{"compound": "orthorhombic Pca2₁ HfO2", "system": "on a (101) polar-phase template at +3% epitaxial strain, each phase in its own minimum-energy orientation", "method": "DFT-PBEsol", "remark": "not checked against measurements", "shortest pseudocubic lattice parameter [Å]": 5.053, "length of the middle pseudocubic axis [Å]": 5.168, "longest cell edge in the pseudocubic setting [Å]": 5.250}
{"compound": "rock-salt lead selenide", "space_group": "Fm-3m", "system": "P_Pb", "method": "HSE06 + a hydrogenic model with r²SCAN's band mass", "remark": "spin-orbit coupling matters here, and is left out; this method missed its lab check", "ε(+1/0) − Ev [eV]": 0.72, "Ec − ε(+1/0) [eV]": 0.00}